Simulation summary

Within phonons alone in r²SCAN, at 300 K, Ti3CN2 [P-3m1] (spin-orbit: if heavy) is found to have a ρ_ph(300 K) of 16.62 μΩ-cm and a r2SCAN electron mean free path at room temperature, including any spin-orbit correction of 4.9 nm.
The (120) surface of Mg3HgO4 [Pmn21] was studied in r2SCAN meta-GGA, where its specific surface energy equals 1.15 J/m².
ZrAs [Fm-3m] was studied in anisotropic Eliashberg theory in PBEsol, where its anisotropic Eliashberg T_c equals 5.7 K.
rhombohedral Zr5Bi [#155] was studied in r2SCAN meta-GGA, where its atomic volume equals 23.5 Å^3/atom.